Computed values

Formula & Case & Theory & Remark & Transition-state energy referenced to the vapor-phase reactant [eV] \\
\hline
elementary step N2H4* → NH2NH* + H* on CH2CHCH2-covered Mo(110) with 2.7 preadsorbed CH2CHCH2 per nm² & 1.12 nm² cell & optB88-vdW//rev-vdW-DF2 & the same calculation in rev-vdW-DF2 missed its lab check on clean surfaces' barriers; any barrier to entering the layer is left out & -0.55 \\